Simulation summary

K2Nb4Mo2O17 (P-3m1), (0001) surface, slab: large by the study of adsorption in HSE06 (starting from r2SCAN's structures) -> E_ads of OH (HSE06) 2.62 eV
Pt2Zr(001) slab (Pnma, #62) by the study of adsorption in HSE06 (starting from r2SCAN's structures) -> E_ads of OH (HSE06) -1.82 eV
RhGaO3(100) slab (C2/m, #12), slab: large by the study of adsorption in HSE06 (starting from r2SCAN's structures) -> E_ads of OH (HSE06) 0.58 eV
MnBi12O20(110) slab (I222, #23), slab: large by the study of adsorption in HSE06 (starting from r2SCAN's structures) -> E_ads of OH (HSE06) 0.21 eV
Ta7BiO19(0001) slab (P-6c2, #188) by the study of adsorption in HSE06 (starting from r2SCAN's structures) -> E_ads of OH (HSE06) 0.88 eV